DFT results

## WGeSi (I4mm, tetragonal)
PBEsol results
density of states within about 0.2 eV of the Fermi level: 0.158 states/eV per atom
mean Fermi velocity: 5.014 10⁵ m/s
shear modulus (Hill average): 167.4 GPa
Young's modulus (Hill average): 397.7 GPa
elastic constant C11: 385.4 GPa
elastic constant C12: 137.1 GPa

## CoAuCuIn (F-43m, cubic), (110) slab, 6.4 Å film
AM05 results
density of states within about 0.2 eV of the Fermi level: 1.124 states/eV per atom

## Hf3AlN (Cmcm, orthorhombic), (110) slab, 12.6 Å film
PBEsol results
density of states within about 0.2 eV of the Fermi level: 0.747 states/eV per atom

## Au5Ag (C2/m), (110) surface, 10.9 Å film
PBE results
density of states within about 0.2 eV of the Fermi level: 0.303 states/eV per atom

## Co2AgCu (Cm, monoclinic), (010) slab, 6.5 Å film
vdW-DF-cx results
density of states within about 0.2 eV of the Fermi level: 1.044 states/eV per atom
spin polarisation near the Fermi level: -70.13 %
largest spin moment on one atom: 1.810 μB

## BaMgGe, slab model of the (100) surface, about 12 Å thick, with In for the outermost Mg
r2SCAN results
density of states within about 0.2 eV of the Fermi level: 0.365 states/eV per atom

## bcc In, (111) slab, 7.7 Å film
PBE results
remark: doubtful
density of states within about 0.2 eV of the Fermi level: 0.450 states/eV per atom

## W2MoSi6 (C2/m, monoclinic), (001) slab, 4.5 Å film
PBE results
density of states within about 0.2 eV of the Fermi level: 0.552 states/eV per atom

## Sc2Al, slab model of the (10-10) surface, about 13 Å thick, with Zr for the outermost Sc
PBEsol results
density of states within about 0.2 eV of the Fermi level: 1.286 states/eV per atom

## delta-TiH2
r2SCAN+rVV10 results
density of states within about 0.2 eV of the Fermi level: 0.554 states/eV per atom
mean Fermi velocity: 1.976 10⁵ m/s

## ordered W0.6Mo0.4Si2 (Fmmm, orthorhombic), (001) slab, 11.3 Å film
PBEsol results
remark: doubtful
density of states within about 0.2 eV of the Fermi level: 0.431 states/eV per atom

## LaIn3 (Pm-3m)
LDA results
density of states within about 0.2 eV of the Fermi level: 0.557 states/eV per atom